First-principles data

gallium aluminum phosphide GaAl2P3 in Cc, P-on-Al antisite defect (PAl), site 4a at 0.5 0.08 0.5; r2SCAN with HSE06 band edges; emission width at 300 K (hole capture at charge +1) 0.31 eV
C-type yttrium(III) oxide, Ge incorporated on the Y sublattice complexed with Ge incorporated on the Y sublattice (GeY–GeY); r2SCAN; transition level above valence band (+2/0) 2.59 eV; transition level above valence band (0/-2) 3.37 eV
strontium tantalum nitride Sr2TaN3 in C2/c, C incorporated on the N sublattice (CN), site 4e at 0 0.58 0.25, in the growth that favours it most; r2SCAN with HSE06 band edges (remark: further charges may be stable); formation energy with Fermi level at valence band top (charge +2) -0.44 eV; formation energy with Fermi level at valence band top (charge +1) 1.08 eV; formation energy with Fermi level at valence band top (charge 0) 1.79 eV; formation energy with Fermi level at valence band top (charge -1) 2.69 eV
AcSF in P4/nmm, Zr incorporated on the Ac sublattice (ZrAc), in the growth that favours it most; r2SCAN with HSE06 band edges (remark: further charges may be stable); formation energy with Fermi level at valence band top (charge +1) -0.72 eV; formation energy with Fermi level at valence band top (charge 0) 1.63 eV; formation energy with Fermi level at valence band top (charge -1) 5.31 eV
FeSi0.233Ti0.767 in Pm-3m, random alloy; r2SCAN; mixing energy -70.5 meV/atom; interaction parameter -0.788 eV per shared site; density 6.82 g/cm³; volume above Vegard's law 0.1 %
InSiO3 in P-31m, In vacancy (VIn); r2SCAN with HSE06 band edges; unpaired electrons (charge +2) 1; unpaired electrons (charge +1) 0.00; unpaired electrons (charge 0) 1; unpaired electrons (charge -1) 0.00; unpaired electrons (charge -2) 1; unpaired electrons (charge -3) 0.00
ZrFe5P3 in Pnma, (100) surface, ending in ZrFe over Fe; r2SCAN; mean surface energy 2.07 J/m²; mean tensile surface stress averaged over directions -1.8 N/m
La5Si3O in I4/mcm, (101) surface, La-terminated, with La and Si beneath; r2SCAN; work function 2.5 eV
magnesium nickel oxide MgNi2O4 in I4_1/a, (001) surface, terminated by 2 O, with 2 Ni beneath, from the bulk band edges; r2SCAN; electron affinity 5.8 eV
yttrium aluminum monoclinic (Y4Al2O9) in P2_1/c, O vacancy (VO), site 4e at 0.32 0.72 0.38; HSE06 (remark: further charges may be stable); transition level above valence band (+2/0) 3.85 eV; transition level below conduction band (+2/0) 2.28 eV
Sc2MoO6 in P42/mnm, (101) surface, ending in ScO over O, from the bulk band edges; r2SCAN; electron affinity 5.0 eV
bismuth vanadium oxide Bi4V2O11 in P-1, vanadium vacancy (Vac_V); HSE06; transition level above valence band (+1/0) 0.52 eV; transition level below conduction band (+1/0) 2.78 eV; transition level above valence band (0/-1) 1.34 eV; transition level below conduction band (0/-1) 1.96 eV; transition level above valence band (-1/-2) 1.75 eV; transition level below conduction band (-1/-2) 1.55 eV
SrMg(SO4)2 in R-3, neutral O vacancy (VO), site 6c at 0 0 0.32, O-rich; r2SCAN; unrelaxed formation energy 3.61 eV; change of net moment 0.0 μB
HfZrO4 in I41/a, (114) surface, ending in half a plane of O over half a plane of O and HfZr, from the bulk band edges; HSE06; ionization energy 9.0 eV
samarium cobalt boride Sm2Co7B3 in P6/mmm, (10-11) surface, terminated by B (out of CoB), with 3 Co beneath and, on the other side, terminated by Co (out of CoB), with Sm beneath; r2SCAN; mean surface energy 2.27 J/m²; mean tensile surface stress averaged over directions 1.3 N/m
Hf2N2S in Immm, F incorporated on the S sublattice (FS), in the growth that favours it most; r2SCAN with HSE06 band edges; formation energy with Fermi level in mid gap 0.99 eV
zircon-type hafnium orthosilicate, La incorporated on the Hf sublattice complexed with La incorporated on the Hf sublattice (LaHf–LaHf); r2SCAN; binding energy (positive if they attract) (La_Hf(0) + La_Hf(0) → La_Hf–La_Hf(0)) 0.14 eV; binding energy (positive if they attract) (La_Hf(-1) + La_Hf(0) → La_Hf–La_Hf(-1)) 0.12 eV; binding energy (positive if they attract) (La_Hf(-1) + La_Hf(-1) → La_Hf–La_Hf(-2)) -0.27 eV
Pb5O4(SO4) in P21/c, interstitial O, in the growth that favours it most; r2SCAN with HSE06 band edges (remark: further charges may be stable); formation energy with Fermi level at valence band top (charge +2) 0.30 eV; formation energy with Fermi level at valence band top (charge +1) 1.01 eV; formation energy with Fermi level at valence band top (charge 0) 1.73 eV; formation energy with Fermi level at valence band top (charge -1) 3.23 eV; formation energy with Fermi level at valence band top (charge -2) 4.85 eV
calcium ruthenium iridium oxide Ca2RuIrO6 in C2/m, neutral Ir vacancy (VIr), Ir-rich; r2SCAN; unrelaxed formation energy 5.87 eV; change of net moment 3 μB
Sn(SCN)F in Pnma, (010) surface, terminated by half a layer of Sn(SCN)F, with Sn(SCN)F beneath; r2SCAN+rVV10; theoretical gap at face 2.96 eV
rutile titania in P4_2/mnm, Ti vacancy complexed with Nb incorporated on the Ti sublattice (VTi–NbTi); HSE06 (remark: sensitive to the host's soft mode); net spin moment (charge -3) 0 μB
orthorhombic dicobalt silicide, dilute-limit Bi incorporation; r2SCAN (remark: it replaces Si; with a chemical potential of -0.96 eV for the replaced atom); heat of solution from its element 3.41 eV
magnesium arsenide MgAs2 in I4_122, O incorporated on the As sublattice (OAs), in the growth that favours it most; r2SCAN with HSE06 band edges; formation energy with Fermi level in mid gap 3.68 eV
ordered Ta0.25Nb0.75Ru in P4/mmm, (100) surface, terminated by half a layer of Ru, with TaNb3 beneath; r2SCAN; tensile surface stress averaged over directions 1.8 N/m
Nd-Pt-Ga compound NdPtGa in Pnma, (001) surface, Nd-terminated, with Pt beneath; r2SCAN; surface energy 1.5 J/m2
NbSe2ICl in P-1; HSE06; theoretical layer band gap 1.94 eV
bismuth disulfide (BiS2) in C2/m, S vacancy (VS), site 4i at 0.42 0 0.47, in the growth that favours it most; r2SCAN+rVV10 with HSE06 band edges; formation energy with Fermi level in mid gap 0.69 eV
LiSbS2 in R-3, (13-44) surface, terminated by 0.333333 Li (out of LiSbS2), with Li0.666667SbS2 (out of LiSbS2) and LiSbS2 beneath; r2SCAN; outer atoms move out from slab middle (Li) -0.48 Å
cubic gallium(III) arsenide, Cu incorporated on the Ga sublattice complexed with C incorporated on the As sublattice (CuGa–CAs); HSE06 (remark: C_As–Cu_Ga(0) may not be converged); transition level above valence band (0/-1) 0.12 eV; transition level below conduction band (0/-1) 1.23 eV
zincblende boron arsenide, diffusion of B-site Ga via B vacancies, -3 charge state; r2SCAN (remark: The r2SCAN search in 216 sites also met a path whose top is at only about 3.4 eV); migration barrier (in all three dimensions) 3.79 eV; top of the highest hop in which the guest moves 1.77 eV
tantalum rhodium germanide TaRhGe in Pnma, dilute-limit P incorporation; r2SCAN (remark: it replaces Ge; with a chemical potential of -0.69 eV for the replaced atom); heat of solution from its element -1.69 eV
Al4C1.875Si1.125 in P1, chemically disordered alloy; r2SCAN (remark: The cell didn't keep the structure that is given, since its atoms moved up to 1.7 Å from their sites and it was strained by 4%, so its values are those of a distorted form); mixing energy 147.6 meV/atom; interaction parameter 1.469 eV per shared site; density 2.66 g/cm³; volume above Vegard's law -0.7 %